Computed values

Compound & System & Method & Remark & Zn 1s binding energy shift without final-state effects, relative to the Zn average in the defect-free film [eV] & Zn 1s binding energy shift in the initial-state approximation, relative to the same atom without the defect [eV] \\
\hline
InGaZnO$_{4}$ in the amorphous phase & Zn atom (neighbours O at 1.99, 2.08, 2.14 and 2.21 Å; H at 1.72 Å; nearest metal In at 3.05 Å; 1.72 Å from the defect) at an O vacancy holding one H (charge -1; as H on metal; the missing O was bonded to 2 Ga and 1 Zn; nearest metals Ga at 1.9 Å, Zn at 2.1 Å, Ga at 2.7 Å, Ga at 3.1 Å and Zn at 3.4 Å) & r2SCAN & not checked against measurements; a learned potential made the glass; it may ionize in a larger cell; metals trap two of the electrons, and in HSE06 such forms are almost never as stable as charge +1; without the cell's charged background, about 0.2 eV higher per unit of positive charge; with the core hole its sign may differ & 0.25 & 0.67 \\